DFT results

r2SCAN predicts that Co₂NiCu₃Zn₃Al₃ (#35) has a formation energy of -0.3 eV/atom.

r2SCAN gives RbCsAgAu₃P₂ (#8) a formation energy of -0.4 eV/atom.

LDA predicts that Ta₃VNb₂Ru₂ (#69) (remark: doubtful: it includes the strain energy of another functional's geometry) has a formation energy of -0.2 eV/atom.

vdW-DF-C09 predicts that YCuIn (P63/mmc) has a formation energy of -0.4 eV/atom.

PET-OMat-S (machine-learned potential) predicts that ZrWIr₆ (#187) has a formation energy of -0.6 eV/atom.

r2SCAN+D3(BJ) gives Na₂InAsI₆ (#146) a formation energy of -1.0 eV/atom.

r2SCAN-L predicts that Ga₃Al₂AsSb₄ (#44) has a formation energy of -0.3 eV/atom.

r2SCAN+SOC gives Ir₂PdAl₃ (#123) a formation energy of -1.0 eV/atom.

RPA@PBEsol gives MnCo5 (P-62m) (remark: doubtful: it includes the strain energy of another functional's geometry) a formation energy of 0.1 eV/atom.

r2SCAN+SOC gives NaTlZnS₂ (#12) a formation energy of -0.9 eV/atom.

r2SCAN+SOC predicts that HfTaMo₂C₄ (#65) has a formation energy of -0.4 eV/atom.

PET-OMAD-S+D3(BJ) (machine-learned potential) predicts that MgZn₅Se₆ (#25) has a formation energy of -0.7 eV/atom.

LDA gives Mg₃GeO (#74) a formation energy of -1.1 eV/atom.

optPBE-vdW gives CaIr₃B (#221) a formation energy of -0.3 eV/atom.

LDA gives Pb₂Cd₂SSe₃ (#6) (remark: doubtful: it includes the strain energy of another functional's geometry) a formation energy of -0.5 eV/atom.

r2SCAN predicts that ordered GaAs₀.₄Sb₀.₆ (#44) has a formation energy of -0.3 eV/atom.

MS1 predicts that BaCu (#166) (remark: doubtful: it includes the strain energy of another functional's geometry) has a formation energy of -0.1 eV/atom.

rev-vdW-DF2 gives HfRh₆Ga (#123) a formation energy of -0.5 eV/atom.

r2SCAN gives La₃Y₂LuSb₃Bi₃ (#8) a formation energy of -1.3 eV/atom.

PET-OMAD-S (machine-learned potential) gives BaCu₂Se₂ (#139) a formation energy of -0.9 eV/atom.

r2SCAN+D3(BJ) predicts that Al₅GaTe₆ (#8) has a formation energy of -0.4 eV/atom.

HSE06 predicts that CaLaAuIn (#216) has a formation energy of -0.7 eV/atom.

PBEsol gives B₃P₂N (#156) a formation energy of -0.3 eV/atom.

r2SCAN+D3(BJ) gives ZnCd4S2Te3 (R3m) (remark: doubtful: it includes the strain energy of another functional's geometry) a formation energy of -0.6 eV/atom.